Calculated properties

* monoclinic zirconia (P21/c, No. 14), defect pair of tantalum on the zirconium site and calcium on the zirconium site, charge 0, spin 1/2, about C1 symmetry, nucleus: Zr with 7 O at 2.04 to 2.27 Å, 2.13 Å from the atom with the most spin: DD-PBE0 on HSE06 geometries (remark: this charge is never the stable one; the isotropic part is numerically unsure by about 3 MHz; the isotropic part lacks core polarization) ⁹¹Zr Fermi contact term A_iso 11.3 MHz
* HZO (HfZrO4) (Pc, No. 7), defect pair of titanium on the hafnium site and fluorine on the oxygen site, polar orthorhombic phase, Hf and Zr in alternate (001) planes, charge 0, spin 1/2, on the O site with 2 Hf and 1 Zr at a mean 2.11 Å, about C1 symmetry, nucleus: Zr with 7 O at 2.04 to 2.25 Å, 3.35 Å from the atom with the most spin: r²SCAN on HSE06 geometries (remark: hardly checked against measurements for such a metal; the isotropic part is numerically unsure by about 3 MHz; the isotropic part lacks core polarization; in a test radical the isotropic part was over 25% off the all-electron value) ⁹¹Zr Fermi contact term A_iso -6.29 MHz